We ran rev-vdW-DF2 on the reaction CF2C(O)O* → CFC(O)O* + F* on Ru(0001) (remark: not checked against measurements) and found that its energy of reaction with all species adsorbed separately is -0.20 eV. When the reaction H2* → 2 H* on Rh(111) precovered with 9.9 CO per nm² (1.01 nm² cell) is calculated with harmonic transition-state theory on RPBE//rev-vdW-DF2 (remark: the reactant is unbound in this method, so this means little), the log10(k1/s⁻¹), forward step, T = 200 °C is 12.3, the log10(k1/s⁻¹), forward step, T = 300 °C is 12.4 and the log10(k1/s⁻¹), forward step, T = 400 °C is 12.5. When the fragmentation of adsorbed SiCl3N(CH3)2 into N(CH3)2 and SiCl3 adspecies on Si-terminated t-MoSi2(112) is calculated with harmonic transition-state theory on rev-vdW-DF2 (remark: this method missed its lab check on barriers; a lower path, on which other bonds change too, may exist; only an estimate, as no saddle converged), the log10(k1/s⁻¹), forward step, T = 200 °C is 2.9, the log10(k1/s⁻¹), forward step, T = 300 °C is 4.8, the log10(k1/s⁻¹), forward step, T = 400 °C is 6.1, the log10 of the backward rate constant in site⁻¹ s⁻¹ at 300 °C and unit coverages is -4.4 and the log10 of the reactive sticking coefficient at 300 °C is -5.8. We ran r²SCAN+rVV10 on C2/m β-Ga2O3 as a free-standing (001) film of 6 cation layers (indexed on a 12.2 × 3.0 × 5.8 Å cell, at +2% biaxial strain, bare) (remark: this method missed its lab check) and found that its interlayer relaxation between cation layers 1 and 2 relative to the bulk (numbered from the surface, averaged over both faces) is 14.1 %, its interlayer relaxation between cation layers 2 and 3 relative to the bulk (numbered from the surface, averaged over both faces) is -0.1 % and its interlayer relaxation between cation layers 3 and 4 relative to the bulk (numbered from the surface, averaged over both faces) is -0.2 %. When Al0.75Sc0.25N:La (12.5 cat%), layered hexagonal structure with the layers fixed flat (stress-free, one quasi-random Al30Sc12La6N48 cell) is calculated with r²SCAN+rVV10, the effective coordination number of aluminum is 4.3, the average bond length of Al is 1.974 Å, the effective coordination number of lanthanum is 4.8, the average bond length of La is 2.382 Å, the effective coordination number of scandium is 4.7 and the average bond length of Sc is 2.133 Å. We ran a collision-limit estimate on ωB97M(2)//PBE0-D3(BJ) on the gas-phase reaction W(PF3)3 → W(PF3)2 + PF3 (remark: not checked against measurements) and found that its log10(k∞,max/s⁻¹) at 200 °C is -10.7, its log10(k∞,max/s⁻¹) at 300 °C is -5.1 and its log10(k∞,max/s⁻¹) at 400 °C is -1.2. When calcium and tantalum co-doped AlN, hexagonal BN-like polymorph with planarity enforced, 8.33% and 4.17% of cation sites respectively (stress-free, one quasi-random Al42Ca4Ta2N48 cell) is calculated with r²SCAN+rVV10, the effective coordination number of nitrogen is 4.4 and the average bond length of N is 1.967 Å. We ran scalar-relativistic r²SCAN on the cobalt–iodine neutral-atom pair in isolation (lowest electronic state found, the interaction energy over the bare nuclei's repulsion) (remark: not checked against measurements; r2SCAN's free Co atom has a configuration that isn't the lowest in CCSD(T)) and found that its screening function φ(1 Å) is 0.00762, its screening function φ(1.1 Å) is 0.00522, its screening function φ(1.2 Å) is 0.00367, its screening function φ(1.3 Å) is 0.00252, its screening function φ(1.4 Å) is 0.00169 and its screening function φ(1.5 Å) is 0.00110. When normal Ge-Ge bond near the interface between Ge(001) and GeO2 (1.1 Å into the Ge from interface 1, total charge 0, reaction: Ge-Ge + H2 → Ge-H + H-Ge) is calculated with r2SCAN (remark: one path at one site in one model; not checked against measurements), the apparent activation energy relative to the separated neutral site and gas-phase H2 is 2.84 eV and the final-state energy, EFS, with the bare neutral site and H2 in the gas phase as the energy zero is 1.34 eV. When an O atom (bonded to 2 Ga; 3.40 Å from the defect) at an O vacancy (charge +2; the missing O was bonded to 1 In and 2 Ga; nearest metals Ga at 1.6 Å, Ga at 2.1 Å, In at 2.3 Å, In at 3.3 Å and Zn at 3.6 Å) in amorphous InGaZnO4 generated with a cooling rate of 270 K/ps is calculated with LAK on r²SCAN geometries (remark: such values missed their lab check; a learned potential made the glass; includes a lasting rearrangement of the glass), the ¹⁷O quadrupolar coupling constant C_Q is -4.44 MHz. We ran HSE06 on r²SCAN geometries on an In atom (bonded to 5 O at 2.05 to 2.18 Å) in amorphous In-Zn mixed oxide with a molar In-to-Zn ratio of 1:3 (defect-free, quenched sample 3) (remark: such values missed their lab check, which had only other elements; a learned potential made the glass) and found that its ¹¹⁵In NMR quadrupolar coupling parameter C_Q is 124 MHz. When bis(ethylcyclopentadienyl)ruthenium adsorbed on a full inhibitor layer of (dimethylamino)trimethylsilane (bound by SiMe3(NMe2) + H* → SiC3H9* + C2H7N; 2.5 per nm²) on α-cristobalite SiO2(101) with 4.9 single silanols per nm² (1.63 nm² cell) is calculated with transition-state theory on optB88-vdW//r²SCAN+rVV10 (remark: not checked against measurements; with estimated vibrations), the common logarithm of k_des in s⁻¹ for the molecularly adsorbed species leaving intact at 150 °C is 9.6, the common logarithm of k_des in s⁻¹ for the molecularly adsorbed species leaving intact at 250 °C is 11.3 and the common logarithm of k_des in s⁻¹ for the molecularly adsorbed species leaving intact at 350 °C is 12.4.